With PBEsol, we obtain for a (110)-oriented Pt₂Ni₈Ga surface in C2/m (10.4 Å film) a density of states within about 0.2 eV of the Fermi energy of 1.479 states/eV per atom, a spin polarisation of the electronic states near the Fermi level of -55.75 % and a largest atomic spin magnetic moment of 0.615 μ_B. Calculations on a (110)-oriented Ta₄MoCr surface in P4/mmm (4.5 Å film) with HSE03 (remark: doubtful) yield a density of states within about 0.2 eV of the Fermi energy of 0.819 states/eV per atom. With PBEsol, we obtain for a (001) film of Fe₂Ir₅Ni₂ (about 11 Å thick (on the ordered crystal's own axes), with Mn for the outermost Fe) a density of states within about 0.2 eV of the Fermi energy of 1.210 states/eV per atom, a spin polarisation of the electronic states near the Fermi level of 11.09 % and a largest atomic spin magnetic moment of 3.526 μ_B. Calculations on AgCu₅ in Amm2 with r2SCAN yield a density of states within about 0.2 eV of the Fermi energy of 0.302 states/eV per atom. Calculations on the (10-11) surface of Co3Cu2 in R-3m (6.4 Å film) with r2SCAN+rVV10 yield a density of states within about 0.2 eV of the Fermi energy of 0.634 states/eV per atom, a spin polarisation of the electronic states near the Fermi level of -53.66 % and a largest atomic spin magnetic moment of 2.046 μ_B. With vdW-DF-cx, we obtain for a (110) film of Y2NiZn (about 10 Å thick) a density of states within about 0.2 eV of the Fermi energy of 0.755 states/eV per atom. Calculations on a (100)-oriented W₃Si₄ surface in I4/mmm (6.3 Å film) with r2SCAN yield a density of states within about 0.2 eV of the Fermi energy of 0.611 states/eV per atom. With HSE06, we obtain for Pr₂NBi in P4/nmm a density of states within about 0.2 eV of the Fermi energy of 0.089 states/eV per atom, a spin polarisation of the electronic states near the Fermi level of 80.27 % and a largest atomic spin magnetic moment of 1.940 μ_B. Calculations on a (110)-oriented Hf₄CoAg surface in P4/mmm (4.5 Å film) with HSE06 yield a density of states within about 0.2 eV of the Fermi energy of 0.546 states/eV per atom, a spin polarisation of the electronic states near the Fermi level of 29.04 % and a largest atomic spin magnetic moment of 1.548 μ_B. With PBEsol, we obtain for NiRhF₆ in R3̄ a density of states within about 0.2 eV of the Fermi energy of 0.768 states/eV per atom, a spin polarisation of the electronic states near the Fermi level of -59.42 % and a largest atomic spin magnetic moment of 1.744 μ_B. Calculations on Cs₂NaTiF₆ in Fm3̄m with PBEsol yield a density of states within about 0.2 eV of the Fermi energy of 0.820 states/eV per atom, a spin polarisation of the electronic states near the Fermi level of 100 % and a largest atomic spin magnetic moment of 0.765 μ_B. Calculations on a (100)-oriented YRh₂Zn₄ surface in P4₂/mnm (14.7 Å film) with r2SCAN yield a density of states within about 0.2 eV of the Fermi energy of 0.352 states/eV per atom. With PBEsol, we obtain for a (010)-oriented Ca₃Ir₂Ge₄ surface in C2/m (4.3 Å film) (remark: doubtful) a density of states within about 0.2 eV of the Fermi energy of 0.634 states/eV per atom. With TM, we obtain for CrAl₃ in P6₃/mmc a density of states within about 0.2 eV of the Fermi energy of 0.437 states/eV per atom, a spin polarisation of the electronic states near the Fermi level of 7.02 % and a largest atomic spin magnetic moment of 2.478 μ_B. Calculations on a (101̄0)-oriented ScNi₃Ga₂ surface in P6₃/mmc (10.5 Å film) with PBEsol yield a density of states within about 0.2 eV of the Fermi energy of 0.632 states/eV per atom. Calculations on CaYPt₂ in Fm3̄m with HSEsol yield a density of states within about 0.2 eV of the Fermi energy of 0.379 states/eV per atom and an average band velocity magnitude at EF of 9.315 10⁵ m/s. Calculations on a (10-11) film of aluminum (Al) (about 11 Å thick) with r2SCAN yield a density of states within about 0.2 eV of the Fermi energy of 0.456 states/eV per atom. With r2SCAN, we obtain for Y₅Ir₄Ni in P4/mmm a density of states within about 0.2 eV of the Fermi energy of 0.504 states/eV per atom. Calculations on Ni₂AsSe₂ in P6₃/mmc with rev-vdW-DF2 yield a density of states within about 0.2 eV of the Fermi energy of 0.552 states/eV per atom. Calculations on the (001) surface of Ti3MoC3 in Cmcm (6.4 Å film) with PBEsol yield a density of states within about 0.2 eV of the Fermi energy of 0.385 states/eV per atom. With mBEEF, we obtain for AgZn₂Ga in P4/mmm a density of states within about 0.2 eV of the Fermi energy of 0.262 states/eV per atom. With optB86b-vdW, we obtain for AlB2-type magnesium diboride in P6/mmm a density of states within about 0.2 eV of the Fermi energy of 0.234 states/eV per atom and an average band velocity magnitude at EF of 8.282 10⁵ m/s. With PBEsol, we obtain for a (112̄0)-oriented ScPdGa surface in P6̄m2 (6.5 Å film) a density of states within about 0.2 eV of the Fermi energy of 0.846 states/eV per atom. With r2SCAN, we obtain for a (0001)-oriented VCo₃Ni₃ surface in P6₃/m (10.0 Å film) (remark: doubtful) a density of states within about 0.2 eV of the Fermi energy of 0.771 states/eV per atom, a spin polarisation of the electronic states near the Fermi level of -51.81 % and a largest atomic spin magnetic moment of 1.984 μ_B. With LDA, we obtain for Sc₆RuGa₂ in P6̄2m a density of states within about 0.2 eV of the Fermi energy of 1.218 states/eV per atom. Calculations on a sheet of TiMn2S6 in C2/m (2 layers) with rVV10 yield a density of states within about 0.2 eV of the Fermi energy of 0.231 states/eV per atom, a spin polarisation of the electronic states near the Fermi level of -30.03 % and a largest atomic spin magnetic moment of 2.755 μ_B. With r2SCAN, we obtain for a (100)-oriented Zr₂PdSi₂ surface in Immm (7.6 Å film) a density of states within about 0.2 eV of the Fermi energy of 0.783 states/eV per atom. With HSE06, we obtain for the (110) surface of Y2ScAg in P4/mmm (4.9 Å film) a density of states within about 0.2 eV of the Fermi energy of 0.848 states/eV per atom. With PBEsol, we obtain for the (100) surface of Mn2CoNi in I-4m2 (5.2 Å film) (remark: doubtful) a density of states within about 0.2 eV of the Fermi energy of 0.973 states/eV per atom, a spin polarisation of the electronic states near the Fermi level of 8.70 % and a largest atomic spin magnetic moment of 3.316 μ_B. With r2SCAN, we obtain for a (100)-oriented Zr₈Cu surface in I4/mmm (9.5 Å film) a density of states within about 0.2 eV of the Fermi energy of 1.208 states/eV per atom. With r2SCAN, we obtain for a (010)-oriented TaMn₂B₄ surface in Immm (6.2 Å film) a density of states within about 0.2 eV of the Fermi energy of 0.392 states/eV per atom, a spin polarisation of the electronic states near the Fermi level of 4.40 % and a largest atomic spin magnetic moment of 3.089 μ_B. With PBEsol, we obtain for a (100)-oriented Ag₂Sn surface in I4/mmm (3.6 Å film) (remark: doubtful) a density of states within about 0.2 eV of the Fermi energy of 0.578 states/eV per atom.